DFT results

Compound	Space group	Functional	Volume-normalised absorption cross-section of a small spherical particle in water over 400–700 nm [μm²/μm³]	Volume-normalised absorption cross-section of a small spherical particle in water over 700–1350 nm [μm²/μm³]
hexagonal ScMgIn	No. 194	r²SCAN	14	4.1
orthorhombic Nb$_2$Ni$_3$Rh$_3$	No. 47	r²SCAN	6.5	2.1